When a (101) slab of Ti₅NiGa₄ [P4/mmm, #123] (11.0-Å-thick slab) is calculated with DFT (PBEsol), the electron work function is 4.0 eV.

When a (001) slab of Y₅GeTe₄ [I4/m, #87] (6.0-Å-thick slab) is calculated with DFT-LDA, the electron work function is 3.7 eV.

When a (110) slab of Ti₄RhCo [P4/mmm, #123] (8.5-Å-thick slab) is calculated with r2SCAN meta-GGA, the electron work function is 4.2 eV.

We ran r2SCAN meta-GGA on a (112̄0) slab of SrMgAu₂Ge₂ [P3̄m1, #164] (4.4-Å-thick slab) and found that its electron work function is 4.0 eV.

We ran rVV10 on a 2D form of NbCoTe₂ [Cmce, #64] (1 ML) and found that its electron work function is 4.5 eV.

We ran DFT (PBEsol) on a (010) film of MgCoGa2 (about 7 Å thick (on the ordered crystal's own axes), with Al for the outermost Ga) and found that its electron work function is 4.4 eV.

When a (101̄0) slab of TiIrPt [P6₃/mmc, #194] (11.3-Å-thick slab) is calculated with HSE03+SOC, the electron work function is 3.8 eV.

We ran DFT (PBEsol) on a (112̄0) slab of Co₂AgCu [R3m, #160] (3.9-Å-thick slab) and found that its electron work function is 4.4 eV.